{"formula": "monoclinic YAg₂SbS₄", "sg": "P2/m, no. 10", "case": "CB electrons", "xc": "HSE06+SOC", "highest power factor over relaxation time (300 K) [×10¹⁰ W/(m K² s)]": 13, "highest power factor over relaxation time (600 K) [×10¹⁰ W/(m K² s)]": 40, "highest power factor over relaxation time (900 K) [×10¹⁰ W/(m K² s)]": 71}
{"formula": "Lu2SiO5", "sg": "P21/c", "case": "electrons", "xc": "HSE06+SOC", "Seebeck coefficient at 300 K (doping 1e+18 per cm³) [μV/K]": -393, "Seebeck coefficient at 300 K (doping 1e+19 per cm³) [μV/K]": -203, "Seebeck coefficient at 300 K (doping 1e+20 per cm³) [μV/K]": -63}